Computed values

| Formula | Case | Functional | Remark | Lower limit of log10 of the uptake rate on TiN(100) over that on SiO2 at 150 °C | Lower limit of log10 of the uptake rate on TiN(100) over that on SiO2 at 250 °C | Lower limit of log10 of the uptake rate on TiN(100) over that on SiO2 at 350 °C | Upper limit of the base-10 logarithm of the uptake rate on TiN(100) relative to SiO2 at 150 °C | Upper limit of the base-10 logarithm of the uptake rate on TiN(100) relative to SiO2 at 250 °C | Upper limit of the base-10 logarithm of the uptake rate on TiN(100) relative to SiO2 at 350 °C |
|---|---|---|---|---|---|---|---|---|---|
| TiN(100) (bare) versus OH-terminated a-SiO2 at 4.1 per nm² | initial uptake of tricarbonyl(trimethylenemethane)ruthenium after the inhibitor aniline (100 Pa; a layer with a one-molecule gap in each cell wherever it stays), precursor supplied at 10 Pa | transition-state theory on rev-vdW-DF2//r²SCAN+rVV10 (no better than guessing on published processes) | this method missed its lab check on sticking probabilities; first steps on ideal surfaces, not a film's selectivity; one patch of a glass that a learned potential made; the limits are for a further step that takes 1 s or no time; the reference surface relaxed to a lower form; the slab has a lower form; this approach missed its lab check on selectivity; uptake on TiN(100) is rough | -13.6 | -13.5 | -13.3 | -5.4 | -2.4 | 0.0 |